We ran r²SCAN+U on GaMoF6 (space group R-3) and found that its Mo magnetic moment is 1.78 Bohr magnetons.
We ran r2SCAN meta-GGA on orthorhombic Ni3Ir (space group Imm2) and found that its Ir magnetic moment is 0.49 Bohr magnetons.
When orthorhombic YSc2Ru (space group Cmcm) is calculated with r2SCAN meta-GGA, the Y magnetic moment is 0.07 Bohr magnetons and the Sc magnetic moment is 0.09 Bohr magnetons.
When tetragonal CoPt2 (space group I4/mmm) is calculated with r2SCAN meta-GGA, the Co magnetic moment is 2.25 Bohr magnetons and the Pt magnetic moment is 0.32 Bohr magnetons.
We ran r2SCAN meta-GGA on orthorhombic Zr6Co5Ir (space group Cmmm) and found that its Ir magnetic moment is 0.20 Bohr magnetons.
When orthorhombic Sc8MnAl2 (space group Immm) is calculated with r2SCAN meta-GGA, the Mn magnetic moment is -3.15 Bohr magnetons and the Al magnetic moment is -0.07 Bohr magnetons.
We ran r²SCAN+rVV10 on monoclinic CuNpCl6 (space group C2/m) and found that its Cu magnetic moment is -0.56 Bohr magnetons and its Np magnetic moment is 2.81 Bohr magnetons.
We ran r2SCAN meta-GGA on tetragonal Ni6IrPd (space group P4/mmm) and found that its Ir magnetic moment is 0.85 Bohr magnetons and its Pd magnetic moment is 0.24 Bohr magnetons.
We ran r²SCAN+rVV10 on rocksalt europium monotelluride and found that its Eu magnetic moment is 6.89 Bohr magnetons and its Te magnetic moment is -0.07 Bohr magnetons. Experimentally, EuTe (Fm-3m) has an ordered moment of 6.94 μB (NaCl type, for Eu, extrapolated to 0 K).
We ran r2SCAN meta-GGA on monoclinic MoFe2Pt8 (space group C2/m) and found that its Mo magnetic moment is -0.06 Bohr magnetons and its Fe magnetic moment is 3.45 Bohr magnetons.
When tetragonal RhPt2Au (space group P4/mmm) is calculated with r2SCAN meta-GGA, the Rh magnetic moment is 1.21 Bohr magnetons and the Pt magnetic moment is 0.38 Bohr magnetons.
We ran r2SCAN meta-GGA on GdPdTl (space group P-62m) and found that its Gd magnetic moment is 7.15 Bohr magnetons.
We ran r2SCAN meta-GGA on orthorhombic CoPt4Cu2 (space group Cmmm) and found that its Co magnetic moment is 2.28 Bohr magnetons.
When W2Co21B6 (space group Fm-3m) is calculated with r2SCAN meta-GGA, the W magnetic moment is -0.13 Bohr magnetons and the B magnetic moment is -0.07 Bohr magnetons.
We ran r2SCAN meta-GGA on V7Mo3Cr2 (space group I4/mmm) and found that its Cr magnetic moment is -1.53 Bohr magnetons.
When rhombohedral TaNb2VSe8 (space group R3m) is calculated with r²SCAN+rVV10, the Ta magnetic moment is 0.39 Bohr magnetons and the V magnetic moment is 1.14 Bohr magnetons.